We ran r²SCAN+rVV10 on a Si dangling bond back-bonded to three O atoms near the interface of SiO2 on Si0.75Ge0.25(001) strained to Si (3.6 Å into the amorphous SiO2 from interface 2, total charge 0, reaction: Si-Cl + H2O → Si-OH + HCl) (remark: one path at one site in one model; the reactants have a lower arrangement; not checked against measurements) and found that its forward energy barrier is 1.13 eV and its ΔE_rxn is -0.17 eV.
When an O atom (neighbours Ga at 1.86 Å (which has 4 O), Ga at 2.04 Å (4 O), Zn at 2.13 Å (4 O), In at 2.20 Å (6 O); 2.71 Å from the defect) at an O vacancy holding two H (charge 0; as two H on metals; the missing O was bonded to 1 In and 2 Ga; nearest metals Ga at 1.8 Å, In at 2.1 Å, Ga at 2.5 Å, Zn at 3.3 Å and Ga at 3.4 Å) in a-InGaZnO (In:Ga:Zn = 2:3:1) is calculated with HSE06 ΔSCF on r²SCAN geometries (remark: not checked against measurements; a learned potential made the glass), the O 1s binding energy relative to the average for oxygen in the defect-free film is 0.06 eV.
When the reaction SiBrCl3* → SiCl3* + Br* on Si-terminated TiSi(210) (axes b < c < a) is calculated with RPBE//rev-vdW-DF2 (remark: not checked against measurements), the ΔE_rxn (species adsorbed separately) is -1.25 eV.
When gaseous SiMe2 (name: dimethylsilicon) is calculated with B2GP-PLYP-D3(BJ)//ωB97X-D3(BJ) (remark: not checked against measurements), the vertical ionization potential is 8.11 eV, the adiabatic ionization energy (AIE) is 7.64 eV, the EA (vertical) is 0.27 eV and the negative-ion vertical detachment energy is 0.47 eV.
We ran ωB97M-V/SMD//B3LYP-D4 with no outer waters on the aqueous conversion of [Ca(HO2)(OH)(H2O)5] (distorted pentagonal bipyramidal, singlet, ligand bound by 1 OH, protonated at coordinated O) to [Ca(HO2)(OH)(H2O)6] (square antiprismatic, singlet, ligand bound by 1 O, protonated at O) (balanced by liquid water; ligand, in any protonation state: peroxide) (remark: not checked against measurements) and found that its Gibbs energy change under standard-state conditions at 25 °C is 18.8 kJ/mol.
We ran hybrid DFT (HSE06) on intact Al–O bond near the amorphous Al2O3/amorphous SiO2 interface (0.6 Å into the amorphous Al2O3 from interface 1, total charge 0, reaction: Al-O + H2 → Al-H + H-O) (remark: one path at one site in one model; not checked against measurements) and found that its relative energy of the initial state (zero: separated neutral site and H2 gas molecule) is 0.25 eV, its relative energy of the transition state (zero: separated neutral site and H2 gas molecule) is 2.16 eV and its final-state energy relative to the isolated neutral site and gas-phase H2 is 1.42 eV.
When S at the Si position (S_Si) in FeSi-type RuSi is calculated with DD-RSH-CAM (remark: a charge may not be stable; a further charge may be stable; this method missed its lab check), the highest stable charge state is 2 e.
When a recoiling O atom in SiO2 (α-quartz structure, bonded to 2 Si, 180-atom cell at 0 K, kicked about 3° off [000-1], 45° from pointing at a bonded neighbour, on a line that passes 1.2 Å from the Si atom 1.1 Å ahead, one trajectory after a recoil of 20.6 eV) is calculated with PBEsol on r²SCAN geometries (remark: not checked against measurements), the trajectory maximum of E_pot − E_pot(perfect crystal) is 15.13 eV.
When interstitial molecular O2 in amorphous indium gallium oxide (In:Ga = 1:1) (Fermi energy at the conduction band edge, relative to gaseous O2) is calculated with HISS (remark: a learned potential made the glass; not checked against measurements, and a related check on crystals missed; without dispersion), the s.d. of the q = 0 defect formation energy (DFE) among sites next to voids is 0.44 eV, the s.d. of the q = -1 defect formation energy (DFE) among sites next to voids is 0.27 eV and the s.d. of the q = -2 defect formation energy (DFE) among sites next to voids is 0.62 eV.
When Ca-substituted m-phase ZrO2 (P21/c) with a Ca cation fraction of 3.12% and a compensating O-vacancy fraction of 1.56% (on a (111) polar-phase template at +3% epitaxial strain, in its own energetically favored orientation, one Zr31CaO63 quasirandom configuration) is calculated with DFT (r2SCAN) (remark: not checked against measurements), the calculated VBM–CBM gap (counting any defect levels) is 4.1 eV.
We ran RPBE//rev-vdW-DF2 on CHOH on CO-precovered Ru(0001) (5.9 CO/nm²) (surface cell area 1.02 nm²) (remark: the same calculation in rev-vdW-DF2 missed its lab check on clean surfaces; an adsorbed state may be short-lived) and found that its formation energy E_f with respect to gaseous CH4, H2O and H2 is 2.21 eV.
When a hydroxyl's O at interstitial H (charge +1) in a-GaZnO (Ga:Zn = 1:2) is calculated with r²SCAN ΔSCF (remark: a learned potential made the glass; without the cell's charged background, about 0.2 eV higher per unit of positive charge; most sites include a lasting rearrangement of the glass), the O 1s BE shift vs. the defect-free film's O mean (average of 8 sites) is 1.48 eV, the O 1s BE shift vs. the defect-free film's O mean (lowest of 8 sites) is 0.58 eV and the ΔBE(O 1s) relative to the O mean in the defect-free film (max of 8 sites) is 2.35 eV.
We ran r²SCAN+rVV10 on polar Pca2₁ ZrO2 containing Er on 6.25% of cation sites together with compensating O-site vacancies on 1.56% of O sites ((001)-oriented film, ε = 0% (biaxial), one Zr30Er2O63 special quasirandom structure, monodomain, x1 along the long cell axis, x3 along P referenced to fluorite) and found that its piezoelectric tensor component e33 at fixed internal coordinates is 0.61 C/m2, its internal-relaxation part of the piezoelectric stress coefficient e33 is -2.10 C/m2 and its clamped-ion elastic modulus C33 is 417 GPa.
We ran PBEsol+SOC + Landauer transport on the fcc Rh/fcc Ir (111) interface (the lowest in energy of 3 small samples, listed from the bottom up, strained by up to 0.6%, close-packed rows parallel, with about 50% of the atoms exchanged at random between the two interfacial planes) (remark: the same calculation in r2SCAN missed its lab check on sharp joins of pure metals; the mixing is imposed, and needn't be stable) and found that its resistance–area product (RA) is 0.0901 fΩ m², its ⟨R⟩ for electrons impinging from the bottom Rh lead is 21.2 %, its mean probability of electron backscattering into the upper Ir for incidence from that side is 8.95 % and its Landauer conductance per unit area is 1.673 ×10¹⁵ S/m².
We ran transition-state theory on ωB97M-V//r²SCAN+rVV10 on the reaction N-H* + SiMe3(NMe2) → N-SiMe3* + HNMe2 (SiMe3(NMe2) = (dimethylamino)trimethylsilane) on β-Si3N4(0001) with 6.0 Si-H/nm² and 6.0 NH/nm² (1.50 nm² supercell, gas pressure 10 Pa) (remark: r2SCAN+rVV10 missed its lab check on sticking probabilities) and found that its log10 of the rate constant from the adsorbed state in s⁻¹ at 250 °C is -11.7.
We ran CCSD(T)//ωB97X-D3(BJ) on the gas-phase reaction e + W(O)H → WH + O⁺ + 2e (remark: not checked against measurements; some of this molecule's thresholds have a large triples correction) and found that its thermochemical reaction threshold ΔE(0 K) is 20.68 eV.
We ran r²SCAN with HSE06 band edges on In at the Al position (In_Al) in ordered Ga0.125Al0.875N in Cm, monoclinic (ordered-alloy cell, site 2a, N coordination number 4, mean interatomic distance to these N atoms 1.90 Å) and found that its only stable charge state is 0.00 e.
When wurtzite ZnO with Mg on 25% of the cation sites, with the dopants confined to every second basal plane (stress-free, Zn36Mg12O48 cell) is calculated with DFT (r2SCAN) (remark: not checked against measurements), the lattice parameter a is 3.246 Å and the cell length c is 5.178 Å.
We ran r²SCAN on r²SCAN+rVV10 geometries on a surface Cu atom (bonded to 2 H and 9 Cu; 0.1 Å above the adsorbate-free surface's top heavy atom) beside reacted GeH2 (split into Ge (on Cu) and 2 × H (on Cu)) on Cu(111) (clean surface) (coverage = 1.14/nm2) (remark: other products may be lower) and found that its Bader atomic charge q(Cu) in the electronic ground state is 0.17 e and its final-state Bader charge of Cu, including the core-hole charge is 0.68 e.
When one He atom on free-standing monolayer 1H-MoS2 with two S vacancies, one in each face and as close as they can be (permeation TS) is calculated with r²SCAN+rVV10 (remark: bonds of the sheet break open), the energy penalty for distortion of the host sheet is 1.43 eV and the total magnetic moment is 0.00 μ_B.
We ran scalar-relativistic LDA on a pair of neutral He and Rh atoms in vacuum (spin-polarized (unrestricted), lowest state found) (remark: unlike r2SCAN's) and found that its Nα − Nβ at R = 2 Å is 1, its Nα − Nβ at R = 2.2 Å is 1, its Nα − Nβ at R = 2.4 Å is 1, its Nα − Nβ at R = 2.6 Å is 1 and its Nα − Nβ at R = 2.8 Å is 1.
We ran HISS on an N vacancy near the SiO2/Si3N4 interface (z = 5.0 Å into a-Si3N4 (z = 0 at interface 2), bonding neighbors: 3 Si) (remark: one site in one model; one charge is only metastable; the glass itself may hold the carrier; not converged with the cell's size; the same calculation in HSE06 missed its lab check) and found that its -2/-3 CTL referenced to the VBM of amorphous Si3N4 is 5.42 eV.
When a Zn atom (bonded to 4 O; 2.59 Å from the defect) at an O vacancy (charge 0; the missing O was bonded to 2 In and 2 Zn; nearest metals Zn at 1.7 Å, In at 1.8 Å, In at 2.5 Å, Zn at 2.6 Å and Zn at 3.5 Å) in a-InGaZnO (In:Ga:Zn = 1:1:2) is calculated with DFT (r2SCAN) (remark: such values missed their lab check; a learned potential made the glass), the QCC C_Q for Zn-67 is 22.2 MHz and the asymmetry parameter of the nuclear quadrupole interaction is 0.17.
We ran r²SCAN ΔSCF on r²SCAN+rVV10 geometries on a surface Mo atom (bonded to 10 Mo, and to N of the adsorbate; 0.1 Å above the adsorbate-free surface's top heavy atom) beside intact adsorbed pyrrole on bare Mo(110) (coverage 0.89 per nm²) (remark: its lab check passed, but had no case like this) and found that its Mo 3d5/2 core-level binding energy (CLBE, Fermi-level reference, aligned to one measured peak) is 227.91 eV, its ΔBE(Mo 3d5/2) vs. the substrate peak is 0.01 eV, its Mo 3d5/2 initial-state shift vs. the substrate line is 0.17 eV and its final-state (screening) contribution to the Mo 3d5/2 binding energy shift from the substrate line is -0.16 eV.